## interstitial H near the interface of monoclinic ZrO2(001) on amorphous SiO2, 0.1 Å into the amorphous SiO2 from interface 1, bonded to 1 O at charge +1, bonded to 1 Si + 1 Zr at charge -1
HSE06 results
remark: one site in one model; a metastable level; the H stays a proton, with its electrons on the stack's own atoms; a charge may be bound only by the small cell; this method missed its lab check; includes rebonding
E_opt(-1→0) above the valence-band top of monoclinic ZrO2: 0.43 eV
relaxation energy after the vertical transition from charge -1 to 0: 3.28 eV
configuration coordinate displacement ΔQ for the 0/-1 transition: 6.3 amu^½ Å